At the r2SCAN on HSE06 geometries level, interstitial W in wurtzite GaN in P63mc (charge +1, spin 1/2, about Cs symmetry, nucleus: W with 3 N at 1.81 to 2.16 Å and 4 Ga at 2.34 to 2.71 Å, part of the defect and with the most spin) (remark: transition-metal guests' couplings missed their lab check; the orbital term is left out, and may be large; the isotropic part lacks core polarization; in a test radical the isotropic part was over 25% off the all-electron value) shows an axial ¹⁸³W hyperfine coupling b (A∥ = a + 2b) of 9.17 MHz.
At the r2SCAN on HSE06 geometries level, the W(Hf)–La(Hf) center in monoclinic HfO2 in P2_1/c, monoclinic (charge -1, spin 1, about C1 symmetry, nucleus: W with 7 O at 1.97 to 2.21 Å, part of the defect and with the most spin) (remark: transition-metal guests' couplings missed their lab check; the orbital term is left out, and may be large; the isotropic part lacks core polarization; in a test radical the isotropic part was over 25% off the all-electron value) shows an axial ¹⁸³W hyperfine coupling b (A∥ = a + 2b) of -8.47 MHz.